First-principles data

bixbyite In₂O₃, Ni atom occupying an In lattice site, on the 8a site with 6 O neighbours at a mean 2.18 Å / hybrid DFT (HSE06) (remark: less sure for a partly filled d or f shell; the host's gap may be too narrow; this method missed its lab check) / donor level (0/+) above E_v 1.05 eV / donor level (0/+) below E_c 1.55 eV / acceptor level (-/0) above E_v 1.44 eV / acceptor level (-/0) below E_c 1.17 eV